Computed values

Crystal  System  Method  Remark  Result
conversion of adsorbed CH₂CHC(O)CHC and adsorbed oxygen into adsorbed CHCHC(O)CHC and adsorbed OH on Ru(0001)  -  RPBE//rev-vdW-DF2  not checked against measurements  reaction energy E_rxn, non-interacting separate adsorbates 0.54 eV
dissociation of adsorbed SiH₂OC(CH₃)(CHC(CH₃)(O)) into adsorbed acetylacetonate (acac) and adsorbed SiH₂ on the Ni/Si-terminated (111) surface of NiSi  acac: acetylacetonate  rev-vdW-DF2  not checked against measurements  reaction energy E_rxn, non-interacting separate adsorbates -0.07 eV
a-SiO₂ (4.1 OH/nm²)  reaction O-H* + Hf(NMe2)4 → O-Hf(NMe2)3* + HNMe2 (Hf(NMe2)4 = tetrakis(dimethylamido)hafnium) at a full inhibitor layer of methanesulfonic acid (bound by MeSO3H + OH* → CH3SO3* + H2O; 3.4 per nm²), 1.45 nm² surface unit cell  optB88-vdW//r2SCAN+rVV10  not checked against measurements; one patch of a glass that a learned potential made; the slab has a lower form  net reaction energy with reactants and products at infinite separation -0.61 eV
the reaction C2H5* + O* → C2H4* + OH* on W(110)  -  optB88-vdW//rev-vdW-DF2  not checked against measurements  reaction energy E_rxn, non-interacting separate adsorbates 0.68 eV
transfer of the N(CH₃)₂ ligand from adsorbed Mo(N(CH₃)₂) to the Mo(111) surface, giving Mo* and N(CH₃)₂*  -  r2SCAN+rVV10//rev-vdW-DF2  this method puts whole depositions too far uphill  reaction energy E_rxn, non-interacting separate adsorbates 0.20 eV
the reaction Ti(CH3)I3* → TiI3* + CH3* on Al-terminated Al3Ti(110)  -  rev-vdW-DF2  this method puts whole depositions too far uphill  reaction energy E_rxn, non-interacting separate adsorbates 0.10 eV
the reaction Me-amd* + H2O* → HMe-amd* + OH* on Cu(111)  HMe-amd: N,N'-dimethylacetamidine, Me-amd: N,N'-dimethylacetamidinate  optB88-vdW//rev-vdW-DF2  not checked against measurements  reaction energy E_rxn, non-interacting separate adsorbates -0.03 eV
the reaction SiC* → C* + Si* on Ir(111)  -  r2SCAN+rVV10//rev-vdW-DF2  not checked against measurements  reaction energy E_rxn, non-interacting separate adsorbates -0.71 eV
elementary step cyclo[C(CH₂CH₃)CH₂CH₂CH₂CH₂]* → cyclo[C(CH₂CH₃)CH₂CH₂CH₂CH]* + H* on the Rh(211) surface  -  RPBE//rev-vdW-DF2  not checked against measurements  reaction energy E_rxn, non-interacting separate adsorbates -0.65 eV
amorphous Si₃N₄ slab bearing 4.3 NH₂ and 4.3 NH per square nanometer of surface  etch step (*N)3Si(NH2) + HF(g) → (*N)2SiF(NH2) + *NH (HF breaking the Si-N back bond), at the Si atom initially coordinated to four N atoms at 1.73, 1.73, 1.79 and 1.79 Å, breaking the 1.79 Å bond, 1.16 nm² supercell  r2SCAN+rVV10  not checked against measurements; its edge-sharing tetrahedra may be unusually reactive; one patch of a glass that a learned potential made; one site of one small amorphous model; the surface is metastable, as it has a lower form  relative energy of the product (separated reactants = 0) -1.81 eV
CH₃C(a) → CH₂C(a) + H(a) on CoSi(100)-Co/Si  -  RPBE//rev-vdW-DF2  not checked against measurements  reaction energy E_rxn, non-interacting separate adsorbates 0.42 eV
m-ZrO₂(1̄11) hydroxylated with 4.5 bridging OH nm⁻²  reaction Ru(tmm)(CO)3 → Ru(tmm)(CO)2* + CO (Ru(tmm)(CO)3 = tricarbonyl(trimethylenemethane)ruthenium) at a full inhibitor layer of butanethiol (bound by BuSH + OH* → C4H9S* + H2O; 3.0 per nm²), less one molecule per cell,, 1.33 nm² surface unit cell  rev-vdW-DF2//r2SCAN+rVV10  not checked against measurements; other bonds change too  reaction energy before product desorption, relative to the separated reactants 0.45 eV; net reaction energy with reactants and products at infinite separation 0.79 eV